First-principles data

r²SCAN run on simple cubic antimony, at 1.5 GPa finished: DOS near EF (about ±0.2 eV) = 0.463 states/eV per atom, average band velocity magnitude at EF = 16.27 10⁵ m/s
DFT-LDA run on Sn2ZnCdO6 [R3, #146], -1.6% biaxial strain parallel to (0001) finished: directionally averaged hole effective mass (harmonic mean) = 2.523 m0
r²SCAN run on Y4AsO4Cl [P2/m, #10] finished: effective mass of electrons = 0.70 m0
PW91 run on AuPt2 [P-3m1, #164] finished: DOS near EF (about ±0.2 eV) = 1.205 states/eV per atom, average band velocity magnitude at EF = 3.972 10⁵ m/s
PET-OMAD-S (machine-learned potential) run on Cd4S3Se [P3m1, #156] finished: cell volume per atom = 26 A^3/atom
PET-OMat-S+D3(BJ) (machine-learned potential) run on Zn2NCl [R3m, #160] finished: cell volume per atom = 17 A^3/atom
HSE run on SnZrSe4, two-dimensional crystal, both in-plane lattice constants changed by +1.5% finished: VBM depth below vacuum = 6.4 eV
PET-MAD-S 1.6 (machine-learned potential) run on Sc3AlN4 [R-3m] finished: second-order elastic constant C44 = 157.7 GPa, Poisson's ratio from the Hill-averaged bulk and shear moduli = 0.193, longitudinal sound speed in the polycrystalline material = 9.984 km/s, vt (polycrystal) = 6.156 km/s, θD^el = 923.2 K
GGA-PBEsol run on AlGaLi2O4 [Pc, #7] (remark: doubtful) finished: directionally averaged hole effective mass (harmonic mean) = 1.276 m0
rigid-ion Morse (force field) run on GeZr2O6 [C222, #21] (remark: without LO-TO splitting) finished: maximum zone-center phonon frequency (no LO-TO splitting) = 1044 1/cm
DFT-LDA run on Al3Rh2Ir [C2/m, #12], -2.4% biaxial strain parallel to (001) (remark: doubtful: the average over energy may be far from the value at the Fermi level itself, and can even change the other way) finished: DOS near EF (about ±0.4 eV) = 0.274 states/eV per atom
GGA-PBEsol run on Hg2MgS2Se [P3m1, #156] finished: cell volume per atom = 26 A^3/atom
PBE+D3 run on Si3CO8 [C2, #5] finished: directionally averaged hole effective mass (harmonic mean) = 2.132 m0
GGA-PBEsol run on IrTiSi2 [P4/mmm, #123] finished: cell volume per atom = 14 A^3/atom
DFT-LDA run on Al2AsP [P-4m2], +3% uniaxial strain along [001] finished: average transverse strain = -0.968 %
PBE+D3 run on PbInLi2 [Fm-3m, #225] finished: wavenumber of the lowest-lying optical phonon at the Brillouin zone centre (negative if imaginary) = 71.20 1/cm